First-principles data

At the SCAN level, rhombohedral ordered Sn0.5Ge0.5 [No. 166] shows an electronic DOS in a window of about ±0.2 eV centered on the Fermi energy of 0.166 states/eV per atom and an average band velocity magnitude at EF of 5.547 10⁵ m/s.